Simulation summary

compound	symmetry	system	functional	result
MnCo	Pmma	at 8 GPa	HSE12	density of states within about 0.2 eV of the Fermi energy 0.378 states/eV per atom; avg. Fermi velocity v_F 6.623 10⁵ m/s
Mg2CdTe3	Cc	-	revTPSS	calculated VBM–CBM gap 2.08 eV
Zn₂Cd₂Se₂TeS	P1	-	DFT-r2SCAN	directionally averaged hole effective mass (harmonic mean) 0.278 m₀
RuLiO₃	Pmmm	lattice parameters set to RuAgO₃ values	r2SCAN+rVV10	calculated VBM–CBM gap 0.00 eV